DFT results

Calculations on an interstitial Al atom in quartz (SiO₂) in P3₂21, trigonal with DD-RSH-CAM (remark: a lower state may be missing; a charge may not be stable; the host's gap may be too wide; this method missed its lab check) yield a transition level above valence band (-1/-2) of 10.67 eV, a transition level below conduction band (-1/-2) of 0.25 eV, a transition level above valence band (-2/-3) of 10.74 eV and a transition level below conduction band (-2/-3) of 0.18 eV.

Calculations on interstitial O in rutile SnO2 in P42/mnm (charge +1, spin 1/2, about C1 symmetry, nucleus: O with 1 O at 1.31 Å and 2 Sn at 2.09 to 2.34 Å, part of the defect and with the most spin, mean of 2 alike) with DD-PBE0 on HSE06 geometries (remark: the sign means little, as η is near 1) yield a quadrupole coupling eQVzz/h of ¹⁷O of -13.5 MHz.

Calculations on a defect pair of a N-site vacancy and substitutional C on the N site in beta-Si₃N₄ in P6₃/m, hexagonal (charge +2, on the N site with 3 Si at 1.73 Å and the N site with 3 Si at 1.73 to 1.74 Å, atom: N with 3 Si at 1.66 to 1.77 Å, 2.8 Å from the defect) with PBEsol ΔSCF on r2SCAN geometries (remark: such values missed their lab check) yield a core-level N 1s binding-energy shift (relative to the same site in the perfect crystal) of 1.67 eV and a core-level N 1s binding-energy shift (relative to the mean over N's sites in the perfect crystal) of 1.77 eV.

Calculations on P2* -> 2 P* on Si-terminated NbSi₂(10-12) with harmonic transition-state theory on rev-vdW-DF2 (remark: this method missed its lab check on barriers) yield a log10 of the backward rate constant in s⁻¹ (300 °C, per site at unit coverages) of 5.2.

Calculations on the breakup of the free negative ion SiOCl₂⁻ into SiOCl⁻ and Cl fragments with ωB97M-V//ωB97X-D3(BJ) (remark: not checked against measurements) yield a dissociation energy at 0 K of 2.88 eV.

With detailed balance with unit sticking on r2SCAN+rVV10//rev-vdW-DF2, we obtain for cyclo[CH2CH2CH2CHCH] adsorbed on Mo/Si-terminated tetragonal MoSi2(110) (remark: the same calculation in rev-vdW-DF2 missed its lab check on binding energies) a log10 of the desorption rate constant in s⁻¹ (200 °C) of 4.3, a log10 of the desorption rate constant in s⁻¹ (300 °C) of 6.7 and a log10 of the desorption rate constant in s⁻¹ (400 °C) of 8.4.

Calculations on Ag_5 cluster on graphene (unreacted with the surface) with DFT (PBEsol) (remark: the same calculation in r2SCAN+rVV10 missed its lab check) yield an energy of the heaped or upright form less the flat-lying form of -0.14 eV.

Calculations on a surface Rh atom (bonded to 9 Rh, and to Al of the adsorbate; level with the adsorbate-free surface's top heavy atom) beside intact adsorbed AlMe2(OiPr) on clean (111) surface of rhodium (coverage 1.01 per nm²) with PBEsol ΔSCF on r2SCAN+rVV10 geometries (remark: its lab check passed, but had no case like this; partly dissociated, with a bond stretched by over 18%; at best metastable, as a reacted form is lower) yield a core-level Rh 3d5/2 binding energy (from the Fermi level, calibrated to one measured line) of 306.77 eV and a core-level Rh 3d5/2 binding-energy shift (relative to the substrate's own line) of -0.44 eV.

Calculations on an O atom (of a hydroxyl; neighbours Ga at 1.94 Å (which has 4 O), Zn at 2.04 Å (4 O); H at 0.970 Å; 0.97 Å from the defect) at interstitial H (charge +1; as a hydroxyl; nearest metals Ga at 2.5 Å, Zn at 2.5 Å, In at 3.0 Å, Ga at 3.4 Å and In at 3.4 Å) in amorphous InGaZnO_x (In/Ga/Zn molar ratio 1/4/1) with HSE06 ΔSCF on r2SCAN geometries (remark: a learned potential made the glass; without the cell's charged background, about 0.2 eV higher per unit of positive charge) yield a core-level O 1s binding-energy shift (relative to its element's mean in the defect-free film) of 1.80 eV.

Calculations on substitutional C on the O site in hafnon (HfSiO₄) with hybrid DFT (HSE06) yield a highest stable charge of 6 e and a lowest stable charge of -2 e.

Calculations on fcc Cu(110) with one adsorbed Ta atom per cell (108 Å² surface cell) with DFT (r2SCAN) (remark: not checked against measurements) yield a fraction of reflected electrons that keep their in-plane wavevector of 0.37 and a fraction of electrons reflected into another band of 0.00.

With r2SCAN with semicore states, we obtain for a Zn atom (bonded to 4 O at 1.96 to 2.03 Å) in amorphous In-Ga-Zn oxide (In:Ga:Zn = 3:1:2) (defect-free, quenched sample 5) (remark: such values missed their lab check; a learned potential made the glass) a quadrupole coupling C_Q of ⁶⁷Zn of -4.3 MHz.

Calculations on a Zn atom (bonded to 4 O; 3.74 Å from the defect) at an O vacancy holding one H (charge -1; as H on metal; the missing O was bonded to 1 In and 3 Zn; nearest metals Zn at 1.5 Å, Zn at 1.8 Å, In at 2.0 Å, Zn at 2.5 Å and Zn at 3.1 Å) in amorphous indium-zinc oxide (1:3 In:Zn) with HSE06 on r2SCAN geometries (remark: such values missed their lab check; a learned potential made the glass; it may ionize in a larger cell; metals trap two of the electrons, and in HSE06 such forms are almost never as stable as charge +1) yield a quadrupole coupling C_Q of ⁶⁷Zn of -23.2 MHz.

With HSE06-D3(BJ)//r2SCAN+rVV10, we obtain for the reaction H* + H* → H2(g) (recombinative desorption; both atoms leave one Ge atom) with both atoms from the first of two neighbouring top atoms that aren't dimerised (GeH-H and GeH-H) on H-covered Si(001)-2×1, with its top three layers of Ge (2.36 nm² cell) (remark: not checked against measurements; includes a rearrangement after desorption) a desorption energy of the gaseous product of -0.15 eV.

Calculations on an interstitial Mn atom in Si (net spin 5 μB at charge +2 and 4 μB at charge +1) with DD-r2SCAN (remark: from an extrapolated curve; such barriers missed their lab check, and real ones can be far lower) yield a classical capture barrier from the configuration-coordinate curves (electron capture at charge +2) of 1.81 eV.

Calculations on wurtzite GaN with Li on 16.7% of the cation sites and Nb on 16.7% of the cation sites (stress-free, one quasi-random Ga32Li8Nb8N48 cell) with DFT (LDA) (remark: not checked against measurements) yield a lattice constant a of 3.229 Å and a lattice constant c of 5.074 Å.